Task: estimate the MS-B86bl result for a neutral Ge interstitial in Mn2CrGeS6 in R3 (30-atom cell, from the pure elements) (remark: doubtful: it includes the strain energy of another functional's geometry).
Answer: energy of formation 2.05 eV